DFT results

(01-12) α-Fe2O3 surface (space group R-3c), terminated by O over Fe, from the bulk band edges | r²SCAN+U | electron affinity: 3.85 eV; vs measured: Fe2O3 (α, R-3c): electron affinity 4.5 eV
(011) ordered NiGe0.5Si0.5 surface (space group Pmc2_1), terminated by a half layer of Ge over Ge and 2 Ni | DFT-r2SCAN | work function: 4.67 eV
(10-1) InPSe2S2 surface (space group C2), terminated by a half layer of Se over S, from the bulk band edges | r²SCAN+rVV10 | ionization energy: 6.33 eV
rutile TiO2 (space group P42/mnm), H on O's site, in the growth that favours it most | r²SCAN with HSE06 band edges (remark: further charges may be stable) | formation energy with Fermi level in mid gap: 0.19 eV